Simulation summary

With r2SCAN, we obtain for the lanthanum yttrium palladium oxide LaYPd2O5 (Pm) a formation energy of -2.40 eV per atom.

With r2SCAN, we obtain for OsSi4Sb4 (P1) a computed smallest direct gap of 1.234 eV.